Relaxed structures from a DFT study of interstitial B at the metastable form of the coincidence interface of C54 TiSi2(001) with N-terminated TiN(111)

They can include metastable forms and reference structures, such as a clean host or a free molecule. Learned potentials proposed many of the starting structures, and made any amorphous part.

A periodic cell (BN76Si80Ti97), relaxed in r2SCAN with the first 59 atoms held:
254
Lattice="11.873 4.1324 0 2.3153 12.3972 0 0.2345 0.0124 21.0248" pbc="T T T"
Ti 6.356 7.856 17.347
Ti 3.435 8.077 17.347
Ti 5.11 10.427 17.323
Ti 6.681 12.847 17.29
Ti 1.513 0.639 17.364
Ti 5.979 2.877 17.383
Ti 3.102 3.053 17.412
Ti 10.534 5.026 17.408
Ti 7.616 5.262 17.356
Ti 4.733 5.464 17.391
Ti 12.098 7.407 17.391
Ti 9.21 7.651 17.359
Ti 10.799 10.035 17.421
Ti 7.928 10.238 17.39
Ti 2.23 10.663 17.45
Ti 9.538 12.677 17.424
Ti 11.206 15.053 17.409
Ti 1.791 5.681 17.458
Ti 12.423 12.433 17.457
N 4.486 2.087 18.432
N 7.726 6.929 18.438
N 1.609 2.26 18.488
N 6.113 4.529 18.548
N 10.602 6.675 18.456
N 1.984 7.333 18.47
N 6.452 9.472 18.51
N 5.291 12.108 18.544
N 3.703 9.65 18.623
N 10.833 11.763 18.592
N 7.948 11.984 18.611
N 9.711 14.342 18.601
N 14.264 16.41 18.648
N 9.004 4.4 18.669
N 12.093 9.033 18.698
N 9.258 9.31 18.657
N 12.606 14.183 18.709
N 4.814 7.095 19.03
N 3.217 4.712 19.062
Si 6.618 12.36 19.894
Si 4.128 8.533 19.989
Ti 9.077 11.016 20.009
Ti 4.155 11.219 19.973
Si 8.97 5.514 20.142
Si 1.839 1.852 20.22
Ti 4.311 2.91 20.194
Si 4.253 5.746 20.193
Ti 6.744 7.011 20.166
Ti 11.431 7.12 20.215
Si 9.136 8.355 20.225
Si 6.536 9.832 20.239
Si 9.004 14.188 20.235
Ti 11.276 15.274 20.156
Si 6.627 4.293 20.251
Si 11.645 4.557 20.297
Si 11.561 9.672 20.328
Si 11.361 12.067 20.288
Si 13.204 13.62 20.29
Si 1.997 4.238 20.426
Ti 1.834 7.019 20.368
Ti 2.802 9.066 1.209
Ti 7.592 9.06 1.241
Si 7.566 11.798 1.195
Ti 5.256 13.247 1.165
Ti 9.95 13.199 1.238
Ti 9.991 4.948 1.293
Ti 5.239 4.995 1.297
Si 5.203 7.709 1.313
Si 9.978 10.429 1.334
Si 5.213 10.562 1.268
Si 2.775 11.775 1.29
Si 12.353 14.676 1.349
Si 0.555 2.266 1.417
Si 5.278 2.253 1.369
Si 7.572 3.547 1.362
Si 2.901 3.595 1.393
Si 2.929 6.343 1.375
Si 7.688 6.365 1.372
Si 9.954 7.647 1.399
Ti 12.408 9.091 1.454
Si 12.292 11.767 1.511
Si 5.179 11.855 3.346
Si 2.914 2.171 3.402
Ti 5.24 9.124 3.406
Si 2.893 10.478 3.445
Si 7.67 10.484 3.354
Si 9.97 11.813 3.434
Ti 7.614 13.193 3.387
Si 10.025 14.596 3.449
Ti 0.503 0.804 3.456
Si 5.257 3.57 3.45
Si 9.975 3.574 3.509
Ti 7.642 4.949 3.498
Ti 2.879 4.968 3.495
Si 10.04 6.338 3.5
Si 5.303 6.383 3.462
Si 2.831 7.723 3.462
Si 7.613 7.692 3.467
Si 12.335 7.675 3.519
Ti 10.023 9.078 3.489
Ti 12.362 13.247 3.503
Si 12.43 10.487 3.562
Si 4.097 1.499 5.49
Ti 1.746 2.924 5.545
Si 6.478 8.46 5.543
Si 8.778 9.796 5.536
Ti 6.439 11.18 5.454
Si 4.113 12.568 5.506
Ti 6.478 2.901 5.582
Si 4.143 4.282 5.558
Si 8.871 4.261 5.637
Si 6.403 5.605 5.636
Ti 4.075 7.075 5.61
Si 4.015 9.779 5.566
Ti 11.172 11.159 5.624
Si 8.87 12.595 5.559
Ti 13.553 15.278 5.644
Si 1.675 5.607 5.665
Si 11.186 5.619 5.651
Ti 8.821 7.013 5.654
Si 1.742 8.432 5.664
Si 11.215 8.432 5.683
Si 11.137 13.876 5.655
Si 1.556 1.522 7.533
Si 4.004 5.569 7.62
Si 6.466 9.893 7.628
Si 6.771 12.537 7.553
Ti 4.084 2.862 7.653
Ti 6.392 7.071 7.687
Si 8.532 8.507 7.663
Ti 8.874 11.112 7.711
Ti 4.162 11.231 7.666
Si 11.332 4.239 7.84
Si 8.829 5.525 7.828
Ti 1.759 6.966 7.799
Ti 11.189 7.038 7.82
Si 4.196 8.47 7.803
Si 11.418 9.78 7.781
Si 11.169 12.529 7.785
Si 8.832 13.911 7.818
Ti 11.138 15.275 7.812
Si 1.718 4.21 7.883
Si 6.476 4.305 7.86
Si 13.391 13.871 7.858
B 5.372 13.291 8.654
Si 8.021 6.935 9.543
Si 9.752 9.282 9.451
Si 3.228 9.787 9.51
Si 5.772 11.047 9.748
Si 5.681 8.095 9.838
Si 3.215 2.449 9.922
Ti 3.647 12.807 9.924
Ti 10.36 5.05 10.046
Ti 4.836 5.425 9.961
Si 9.401 11.843 10.013
Ti 12.433 12.521 10.046
Ti 6.024 2.838 10.06
Si 1.823 5.757 10.151
Si 12.088 7.423 10.15
Si 11.176 15.081 10.298
N 6.216 9.528 10.788
N 1.661 2.39 10.916
N 12.359 9.001 11.047
N 3.175 4.862 11.058
N 4.895 7.139 11.106
N 10.848 11.767 11.086
N 4.45 2.145 11.173
N 11.784 4.104 11.214
N 8.977 4.228 11.249
N 6.087 4.495 11.172
N 10.754 6.715 11.195
N 7.783 6.923 11.237
N 1.862 7.279 11.171
N 9.418 9.282 11.177
N 3.454 9.688 11.227
N 8.148 11.912 11.228
N 5.155 12.023 11.165
N 12.433 14.137 11.229
N 9.743 14.369 11.201
Ti 7.884 8.603 12.324
Ti 6.598 11.19 12.33
Ti 3.039 1.34 12.414
Ti 7.448 3.657 12.446
Ti 4.558 3.843 12.435
Ti 9.156 5.978 12.393
Ti 6.247 6.156 12.373
Ti 3.303 6.48 12.381
Ti 10.729 8.344 12.413
Ti 4.91 8.8 12.38
Ti 2.004 8.996 12.395
Ti 12.239 10.757 12.425
Ti 3.627 11.38 12.377
Ti 8.174 13.572 12.375
Ti 1.805 4.04 12.459
Ti 12.016 5.72 12.48
Ti 9.484 10.946 12.455
Ti 10.975 13.371 12.502
Ti 12.728 15.734 12.467
N 1.513 0.653 13.647
N 5.975 2.863 13.644
N 4.716 5.49 13.628
N 1.833 5.688 13.646
N 12.135 7.428 13.648
N 9.223 7.649 13.62
N 6.339 7.864 13.586
N 3.429 8.079 13.643
N 7.936 10.229 13.612
N 5.064 10.442 13.602
N 6.691 12.839 13.626
N 3.104 3.049 13.653
N 10.512 5.032 13.668
N 7.63 5.268 13.666
N 10.83 10.009 13.691
N 2.183 10.646 13.683
N 12.411 12.399 13.673
N 9.546 12.636 13.694
N 11.178 15.038 13.708
Ti 7.705 6.919 14.843
Ti 8.06 11.899 14.84
Ti 5.171 12.096 14.842
Ti 4.482 2.163 14.868
Ti 1.617 2.353 14.896
Ti 9.008 4.305 14.906
Ti 6.106 4.525 14.93
Ti 3.237 4.742 14.905
Ti 10.62 6.704 14.905
Ti 4.842 7.112 14.861
Ti 1.952 7.308 14.932
Ti 12.217 9.083 14.909
Ti 9.332 9.311 14.873
Ti 6.449 9.505 14.873
Ti 3.566 9.717 14.882
Ti 12.57 14.061 14.938
Ti 9.686 14.315 14.926
Ti 14.19 16.464 14.93
Ti 10.948 11.687 14.962
N 2.992 1.404 16.103
N 7.504 3.579 16.146
N 12.004 5.741 16.137
N 9.12 5.975 16.136
N 6.208 6.184 16.132
N 10.72 8.386 16.145
N 7.824 8.577 16.104
N 4.958 8.768 16.092
N 6.574 11.168 16.074
N 3.702 11.373 16.146
N 8.18 13.592 16.108
N 4.597 3.81 16.153
N 1.733 4.02 16.159
N 3.334 6.388 16.169
N 2.066 8.994 16.17
N 12.325 10.749 16.196
N 9.423 10.982 16.173
N 11.054 13.372 16.182
N 12.705 15.739 16.174

A slab (BN76Si80Ti97, net moment 1.4 μB), relaxed in r2SCAN with the first 59 atoms held:
254
Lattice="11.873 4.1324 0 2.3153 12.3972 0 0 0 33.23" pbc="T T F"
Ti 6.681 12.847 12.448
Ti 1.513 0.639 12.522
Ti 5.979 2.877 12.541
Ti 7.616 5.262 12.514
Ti 4.733 5.464 12.549
Ti 12.098 7.407 12.549
Ti 9.21 7.651 12.517
Ti 6.356 7.856 12.505
Ti 3.435 8.077 12.505
Ti 7.928 10.238 12.548
Ti 5.11 10.427 12.481
Ti 3.102 3.053 12.57
Ti 10.534 5.026 12.566
Ti 1.791 5.681 12.616
Ti 10.799 10.035 12.579
Ti 2.23 10.663 12.608
Ti 12.423 12.433 12.615
Ti 9.538 12.677 12.582
Ti 11.206 15.053 12.567
N 4.486 2.087 13.59
N 1.609 2.26 13.645
N 10.602 6.675 13.614
N 7.726 6.929 13.596
N 1.984 7.333 13.628
N 6.113 4.529 13.705
N 6.452 9.472 13.668
N 5.291 12.108 13.702
N 9.004 4.4 13.827
N 9.258 9.31 13.815
N 3.703 9.65 13.781
N 10.833 11.763 13.75
N 7.948 11.984 13.769
N 2.391 12.278 13.806
N 9.711 14.342 13.759
N 12.093 9.033 13.856
N 12.606 14.183 13.867
N 3.217 4.712 14.22
N 4.814 7.095 14.188
Si 4.128 8.533 15.147
Ti 4.155 11.219 15.131
Si 6.618 12.36 15.052
Ti 9.077 11.016 15.167
Si 8.97 5.514 15.3
Ti 6.744 7.011 15.324
Ti 11.276 15.274 15.314
Si 1.839 1.852 15.378
Ti 4.311 2.91 15.352
Si 6.627 4.293 15.409
Si 4.253 5.746 15.351
Ti 11.431 7.12 15.373
Si 9.136 8.355 15.383
Si 6.536 9.832 15.397
Si 11.361 12.067 15.446
Si 13.204 13.62 15.448
Si 9.004 14.188 15.393
Si 11.645 4.557 15.455
Ti 1.834 7.019 15.526
Si 11.561 9.672 15.485
Si 1.997 4.238 15.583
B 11.192 15.021 6.148
N 4.532 2.133 6.497
N 1.622 2.343 6.519
N 8.979 4.066 6.457
N 3.222 4.752 6.528
N 10.589 6.66 6.501
N 7.734 6.872 6.492
N 4.829 7.131 6.51
N 1.933 7.372 6.521
N 12.206 9.083 6.536
N 9.34 9.292 6.512
N 6.458 9.517 6.51
N 3.536 9.74 6.494
N 8.106 11.939 6.492
N 5.204 12.135 6.494
N 12.385 14.21 6.469
N 9.893 14.395 6.468
N 6.123 4.508 6.583
N 10.961 11.71 6.601
N 14.168 16.472 6.584
Ti 3.015 1.401 7.338
Ti 9.098 5.905 7.258
Ti 7.835 8.556 7.337
Ti 4.94 8.804 7.337
Ti 2.033 9.04 7.289
Ti 6.589 11.193 7.324
Ti 8.236 13.604 7.267
Ti 4.568 3.806 7.377
Ti 1.722 4.01 7.367
Ti 12.01 5.769 7.377
Ti 6.198 6.215 7.364
Ti 3.322 6.425 7.365
Ti 10.706 8.332 7.359
Ti 12.338 10.716 7.407
Ti 9.438 10.935 7.371
Ti 3.727 11.404 7.355
Ti 7.379 3.649 7.585
Ti 11.065 13.228 7.608
Ti 12.803 15.806 7.604
N 9.216 7.611 8.841
N 6.33 7.837 8.839
N 3.432 8.076 8.842
N 7.968 10.243 8.841
N 5.069 10.471 8.83
N 6.718 12.873 8.826
N 1.509 0.68 8.863
N 6.005 2.842 8.858
N 3.117 3.082 8.856
N 10.484 5.021 8.864
N 7.627 5.232 8.858
N 4.712 5.467 8.881
N 1.83 5.683 8.88
N 12.101 7.414 8.859
N 10.83 10.016 8.898
N 2.185 10.664 8.864
N 12.448 12.428 8.892
N 9.577 12.646 8.874
N 11.203 15.025 8.98
Ti 4.506 2.161 10.026
Ti 10.611 6.669 10.039
Ti 7.71 6.881 10.025
Ti 4.814 7.129 10.019
Ti 9.338 9.28 10.026
Ti 6.45 9.511 10.024
Ti 3.564 9.74 10.038
Ti 8.087 11.911 10.016
Ti 5.198 12.133 9.986
Ti 1.614 2.352 10.05
Ti 9.004 4.291 10.099
Ti 6.089 4.531 10.107
Ti 3.223 4.749 10.077
Ti 1.946 7.334 10.091
Ti 12.218 9.078 10.072
Ti 10.953 11.67 10.136
Ti 2.339 12.341 10.105
Ti 12.58 14.081 10.129
Ti 9.705 14.317 10.104
N 6.578 11.174 11.224
N 2.997 1.414 11.257
N 7.499 3.58 11.318
N 4.591 3.81 11.318
N 1.727 4.014 11.317
N 12.005 5.747 11.296
N 9.121 5.973 11.301
N 6.199 6.187 11.295
N 3.326 6.394 11.324
N 10.718 8.372 11.294
N 7.823 8.574 11.261
N 4.961 8.772 11.251
N 2.075 9.002 11.334
N 9.428 10.971 11.325
N 3.719 11.383 11.298
N 8.187 13.59 11.271
N 12.715 15.747 11.346
N 12.327 10.745 11.36
N 11.064 13.366 11.35
Ti 3.023 9.059 17.381
Ti 7.815 9.076 17.434
Si 7.787 11.818 17.414
Ti 10.167 13.203 17.437
Ti 5.475 13.252 17.373
Si 7.787 3.54 17.55
Ti 5.463 4.986 17.496
Ti 10.213 4.957 17.458
Si 5.425 7.711 17.492
Si 10.204 10.435 17.531
Si 5.45 10.574 17.468
Si 3.003 11.778 17.457
Si 12.567 14.672 17.521
Si 5.506 2.247 17.585
Si 0.79 2.279 17.61
Si 3.118 3.589 17.601
Si 3.147 6.327 17.568
Si 7.91 6.378 17.554
Si 10.186 7.669 17.575
Ti 12.629 9.091 17.646
Si 12.51 11.763 17.693
Ti 0.722 0.795 19.624
Si 3.136 2.185 19.649
Si 10.154 3.593 19.63
Si 10.238 6.337 19.645
Si 3.044 7.727 19.627
Si 7.808 7.708 19.637
Ti 5.451 9.112 19.598
Si 3.117 10.462 19.577
Si 7.849 10.496 19.578
Si 10.155 11.819 19.626
Si 5.391 11.856 19.575
Ti 7.795 13.206 19.65
Si 0.7 3.547 19.732
Si 5.447 3.555 19.692
Ti 3.111 4.966 19.718
Ti 7.833 4.954 19.677
Si 5.514 6.378 19.652
Ti 10.212 9.084 19.689
Ti 12.556 13.246 19.68
Si 10.201 14.598 19.662
Si 12.612 10.481 19.754
Si 4.219 9.767 21.722
Ti 6.602 11.153 21.716
Si 4.273 12.544 21.738
Ti 13.749 15.283 21.678
Si 4.264 1.498 21.831
Ti 1.927 2.878 21.82
Ti 6.695 2.909 21.845
Si 9.09 4.286 21.778
Si 1.876 5.65 21.838
Si 6.59 5.611 21.831
Si 11.399 5.679 21.752
Ti 4.243 7.007 21.767
Ti 9.036 7.045 21.773
Si 1.908 8.396 21.82
Si 6.666 8.431 21.764
Si 8.956 9.792 21.772
Ti 11.355 11.163 21.826
Si 9.037 12.545 21.78
Si 11.329 13.862 21.836
Si 4.322 4.248 21.877
Si 11.399 8.455 21.86
Si 11.438 4.245 23.728
Si 4.412 8.394 23.821
Si 13.659 14.01 23.819
Si 1.74 4.317 23.898
Si 9.093 5.605 23.933
Si 4.371 5.664 23.899
Ti 6.691 7.036 23.939
Si 8.814 8.509 23.879
Ti 4.225 11.156 23.889
Si 6.591 12.441 23.89
Si 8.697 13.768 23.892
Ti 11.38 15.288 23.936
Si 1.788 1.366 23.98
Ti 1.979 7.038 24.026
Ti 11.333 7.09 23.978
Si 6.626 9.78 23.951
Si 11.573 9.79 23.993
Ti 8.998 11.135 23.953
Si 11.598 12.452 24.012
Ti 4.14 2.895 24.096
Si 6.885 4.474 24.113
Si 3.225 9.296 25.689
Si 10.064 9.309 25.715
Si 10.035 12.883 25.668
Si 2.909 5.069 25.823
Si 1.56 2.772 25.945
Ti 10.938 5.187 25.886
Si 9.177 7.058 25.895
Ti 6.613 2.774 25.972
Si 5.595 10.528 26.015
Ti 5.575 13.202 25.999
Ti 12.412 13.951 25.998
Ti 5.498 5.232 26.093
Si 5.391 7.974 26.053
Si 8.779 3.96 26.36
Si 4.176 3.118 26.733

A slab (BN76Si80Ti97), relaxed in r2SCAN with the first 59 atoms held:
254
Lattice="11.873 4.1324 0 2.3153 12.3972 0 0 0 33.23" pbc="T T F"
Ti 6.681 12.847 12.448
Ti 1.513 0.639 12.522
Ti 5.979 2.877 12.541
Ti 7.616 5.262 12.514
Ti 4.733 5.464 12.549
Ti 12.098 7.407 12.549
Ti 9.21 7.651 12.517
Ti 6.356 7.856 12.505
Ti 3.435 8.077 12.505
Ti 7.928 10.238 12.548
Ti 5.11 10.427 12.481
Ti 3.102 3.053 12.57
Ti 10.534 5.026 12.566
Ti 1.791 5.681 12.616
Ti 10.799 10.035 12.579
Ti 2.23 10.663 12.608
Ti 12.423 12.433 12.615
Ti 9.538 12.677 12.582
Ti 11.206 15.053 12.567
N 4.486 2.087 13.59
N 1.609 2.26 13.645
N 10.602 6.675 13.614
N 7.726 6.929 13.596
N 1.984 7.333 13.628
N 6.113 4.529 13.705
N 6.452 9.472 13.668
N 5.291 12.108 13.702
N 9.004 4.4 13.827
N 9.258 9.31 13.815
N 3.703 9.65 13.781
N 10.833 11.763 13.75
N 7.948 11.984 13.769
N 2.391 12.278 13.806
N 9.711 14.342 13.759
N 12.093 9.033 13.856
N 12.606 14.183 13.867
N 3.217 4.712 14.22
N 4.814 7.095 14.188
Si 4.128 8.533 15.147
Ti 4.155 11.219 15.131
Si 6.618 12.36 15.052
Ti 9.077 11.016 15.167
Si 8.97 5.514 15.3
Ti 6.744 7.011 15.324
Ti 11.276 15.274 15.314
Si 1.839 1.852 15.378
Ti 4.311 2.91 15.352
Si 6.627 4.293 15.409
Si 4.253 5.746 15.351
Ti 11.431 7.12 15.373
Si 9.136 8.355 15.383
Si 6.536 9.832 15.397
Si 11.361 12.067 15.446
Si 13.204 13.62 15.448
Si 9.004 14.188 15.393
Si 11.645 4.557 15.455
Ti 1.834 7.019 15.526
Si 11.561 9.672 15.485
Si 1.997 4.238 15.583
N 4.492 2.131 6.512
N 1.606 2.35 6.52
N 8.991 4.295 6.523
N 6.107 4.516 6.523
N 3.222 4.738 6.53
N 10.604 6.695 6.522
N 7.722 6.906 6.512
N 4.834 7.121 6.518
N 1.954 7.342 6.543
N 12.217 9.093 6.538
N 9.342 9.304 6.518
N 6.456 9.517 6.503
N 3.566 9.732 6.517
N 10.96 11.694 6.539
N 8.079 11.915 6.509
N 5.188 12.133 6.5
N 2.306 12.348 6.519
N 12.568 14.083 6.536
N 9.697 14.304 6.526
Ti 2.987 1.401 7.331
Ti 11.981 5.747 7.349
Ti 9.1 5.964 7.343
Ti 6.218 6.186 7.342
Ti 7.836 8.576 7.332
Ti 4.951 8.792 7.333
Ti 9.45 10.969 7.347
Ti 6.569 11.188 7.318
Ti 3.688 11.401 7.332
Ti 8.185 13.583 7.337
Ti 7.484 3.576 7.351
Ti 4.6 3.795 7.351
Ti 1.721 4.011 7.361
Ti 3.334 6.402 7.363
Ti 10.717 8.356 7.354
Ti 2.071 9.008 7.37
Ti 12.33 10.752 7.383
Ti 11.067 13.358 7.368
Ti 12.682 15.75 7.355
N 1.493 0.676 8.874
N 5.998 2.849 8.875
N 3.106 3.077 8.881
N 10.494 5.024 8.886
N 7.621 5.236 8.879
N 4.72 5.457 8.894
N 1.838 5.677 8.906
N 12.101 7.426 8.885
N 9.222 7.637 8.881
N 6.335 7.842 8.867
N 3.453 8.063 8.886
N 10.834 10.031 8.911
N 7.962 10.245 8.867
N 5.069 10.464 8.858
N 2.19 10.673 8.89
N 12.447 12.419 8.912
N 9.579 12.639 8.891
N 6.693 12.862 8.865
N 11.199 15.027 8.9
Ti 4.495 2.157 10.019
Ti 1.605 2.348 10.043
Ti 9 4.295 10.035
Ti 10.61 6.686 10.037
Ti 7.711 6.892 10.023
Ti 4.83 7.115 10.024
Ti 9.339 9.3 10.03
Ti 6.451 9.513 10.017
Ti 3.571 9.724 10.035
Ti 8.079 11.912 10.008
Ti 5.183 12.124 9.986
Ti 9.697 14.315 10.037
Ti 6.108 4.52 10.07
Ti 3.228 4.74 10.069
Ti 1.955 7.326 10.096
Ti 12.222 9.089 10.064
Ti 10.96 11.697 10.091
Ti 2.311 12.333 10.059
Ti 12.584 14.077 10.069
N 6.578 11.177 11.228
N 2.993 1.411 11.26
N 7.504 3.575 11.299
N 4.599 3.806 11.309
N 1.727 4.014 11.32
N 12.001 5.738 11.29
N 9.12 5.966 11.294
N 6.207 6.178 11.291
N 3.331 6.391 11.327
N 10.719 8.375 11.299
N 7.827 8.576 11.267
N 4.96 8.772 11.256
N 2.068 9.005 11.328
N 9.432 10.983 11.322
N 3.706 11.385 11.295
N 11.064 13.374 11.332
N 8.193 13.595 11.264
N 12.706 15.745 11.327
N 12.322 10.753 11.353
Ti 3.027 9.069 17.4
Ti 7.816 9.08 17.437
Si 7.78 11.809 17.416
Ti 5.476 13.245 17.374
Ti 10.166 13.195 17.424
Si 7.794 3.545 17.531
Ti 5.463 4.999 17.484
Ti 10.218 4.958 17.468
Si 7.918 6.387 17.544
Si 5.425 7.722 17.503
Si 10.21 10.421 17.537
Si 5.456 10.571 17.482
Si 3.007 11.785 17.484
Si 12.577 14.673 17.519
Si 5.501 2.241 17.566
Si 0.785 2.263 17.621
Si 3.121 3.592 17.59
Si 3.152 6.34 17.567
Si 10.185 7.666 17.594
Ti 12.631 9.086 17.642
Si 12.508 11.759 17.685
Si 3.118 2.184 19.626
Si 5.428 3.571 19.643
Si 10.201 3.574 19.641
Ti 7.83 4.955 19.646
Si 7.79 7.708 19.631
Ti 5.442 9.118 19.627
Si 3.118 10.481 19.643
Si 7.839 10.501 19.602
Si 5.39 11.844 19.6
Si 10.142 11.817 19.626
Ti 7.796 13.205 19.63
Si 10.22 14.586 19.613
Ti 0.719 0.801 19.675
Si 0.683 3.548 19.728
Ti 3.107 4.973 19.699
Si 10.261 6.327 19.674
Si 5.51 6.389 19.659
Si 3.048 7.724 19.653
Ti 10.207 9.091 19.719
Si 12.62 10.482 19.739
Ti 12.575 13.236 19.67
Ti 6.698 2.926 21.735
Si 9.081 4.24 21.705
Ti 9.04 7.096 21.747
Si 4.25 1.538 21.776
Ti 1.921 2.877 21.783
Si 4.332 4.234 21.808
Si 6.633 5.624 21.828
Si 1.892 5.678 21.812
Ti 4.272 7.026 21.811
Si 6.687 8.422 21.793
Si 4.223 9.775 21.791
Si 8.948 9.835 21.811
Ti 11.356 11.146 21.802
Ti 6.61 11.161 21.785
Si 4.287 12.502 21.784
Si 9.01 12.553 21.776
Si 11.34 13.831 21.768
Ti 13.748 15.304 21.803
Si 11.392 5.603 21.903
Si 1.927 8.421 21.857
Si 11.412 8.437 21.899
Si 9.061 5.682 23.68
Si 1.749 1.406 23.829
Si 1.806 4.335 23.835
Si 8.78 13.973 23.75
Si 4.431 5.577 23.888
Si 4.526 8.427 23.919
Si 8.806 8.541 23.907
Si 11.531 12.396 23.917
Si 6.563 12.652 23.929
Si 13.648 13.995 23.928
Ti 11.378 15.195 23.861
Si 6.874 4.253 24.001
Si 6.647 9.73 23.963
Si 11.614 9.769 23.972
Ti 4.317 11.089 24.018
Ti 4.174 2.904 24.069
Ti 2.036 7.011 24.062
Ti 6.7 6.971 24.06
Ti 11.351 7.051 24.105
Ti 8.918 11.25 24.068
Si 11.339 4.25 24.18
B 10.138 13.35 25.084
Ti 9.247 4.704 25.808
Si 3.014 5.088 25.843
Si 3.067 9.073 25.764
Si 10.121 9.414 25.751
Si 1.667 3.024 25.851
Si 9.127 7.223 25.88
Si 6.621 11.221 25.855
Si 4.587 7.023 25.954
Ti 5.047 13.151 25.989
Ti 12.254 13.481 26.013
Ti 5.588 4.578 26.091
Ti 7.971 13.422 26.064
Si 7.627 2.806 26.157
Si 10.165 11.9 26.548
Si 3.946 2.828 26.772
